First-principles data

Q: What does r²SCAN+rVV10 give for the reaction SiH2Br2(g) → SiH2Br* + Br* (dissociative adsorption) at the two atoms of one dimer (bare Si and bare Si) on Cl-terminated Si(001)-2×1 (except at the reaction site) (2.36 nm² surface cell) (remark: its k-points omit Γ, so the gap may be too wide)?
A: The calculated thin-slab band gap including surface states before the reaction is 1.16 eV, the calculated E_LUMO − E_HOMO of the thin slab in the TS configuration (surface states counted) is 1.59 eV and the calculated HOMO–LUMO gap of the thin slab with adsorbed reaction products (including surface states) is 1.84 eV.

Q: What does HSE06 give for copper hopping between interstitial positions in monoclinic HfO2 (path: the lowest for long-range travel within one plane, charge +1) (remark: not checked against measurements)?
A: The lowest principal value of the elastic dipole difference, saddle point minus orientation-averaged ground state (positive = expansive) is -2.2 eV, the second-largest eigenvalue of the migration dipole tensor P_sad − ⟨Pgs⟩, ground state averaged over its orientations, positive sign for dilation is 13.9 eV and the max. principal value of the migration dipole tensor, transition state minus orientational average of the ground state (> 0 for expansion) is 19.2 eV.